DFT results

At the r2SCAN+rVV10 level, Cs2RbAg2GaS4 (P21/c) shows an energy of formation of -1.0 eV per atom. According to DFT-r2SCAN, MgZnF4 (I-4m2) has an energy of formation of -3.2 eV per atom. According to DFT-r2SCAN, CsGaBr4 (Pna21) has an energy of formation of -1.4 eV per atom. At the DFT-r2SCAN level, Bi4Rh4O13 (F-43m) shows an energy of formation of -1.1 eV per atom.